Ba3LaNp2O9 in Cm / hybrid DFT (HSE06) / theoretical direct band gap 2.77 eV
Fe₄Si in I4/m / DFT (r2SCAN) / optical absorption per unit volume of a small spherical particle in water between 400 and 700 nm 17 μm²/μm³ / optical absorption per unit volume of a small spherical particle in water between 700 and 1350 nm 5.6 μm²/μm³
Mg₃Pt₁₂Si in P4/mmm / DFT (r2SCAN) / interband contribution to ε_2 at 3 eV 14 / interband contribution to ε_2 at 5 eV 6.3
MoIr₂Ge₃ in Pmc2₁ / DFT (r2SCAN) / ε_1 at 633 nm 4.7 / imaginary part of the relative permittivity at 633 nm 16
Sm₂Co₅Ga₂ in R-3m / DFT (r2SCAN) (remark: 4f moments left out) / logarithmic volume derivative of the magnetic moment 1.35 / K 115 GPa
Zr₂Se in C2/m / DFT (r2SCAN) / average Bader charge of Zr 0.67 e / average Bader charge of Se -1.33 e
Zn₄GaAl₇ in P-3m1 / DFT (r2SCAN) / shear modulus 27.9 GPa / Young modulus 75.6 GPa / Poisson coefficient 0.36 / volumetric mass density 4.62 g/cc / K 87.4 GPa / universal anisotropic index 0.05
BaMn₂CmO₅ in P4/mmm / r2SCAN+U / Fermi-level DOS including spin-orbit effects 0.09 per eV per atom